DFT results

formula; system; theory; calculated E_g (direct) [eV]; experiment
cubic BaF2; relaxed from the fluorite structure; HSE06; 8.875; smallest direct gap 11.0 eV (fluorite, single crystal, Γ15-Γ1 interband transition, above exciton peak, reflection spectra)